{"compound": "Pt4Pd3Mn2", "space_group": "C2/m", "method": "r2SCAN meta-GGA", "density of states at the Fermi level with spin-orbit coupling [per eV per atom]": 0.72}
{"compound": "Fe7Mn", "space_group": "Im-3m", "method": "r2SCAN meta-GGA", "atomic volume [Å³/atom]": 12.1}